r²SCAN + SOC predicts that monoclinic C2H2N8O3Pb in C2/c has a valence spin splitting of 0.00 meV, a valence spin splitting coefficient α of 0.00 eV Å, a conduction spin splitting of 0.00 meV and a conduction spin splitting coefficient α of 0.00 eV Å.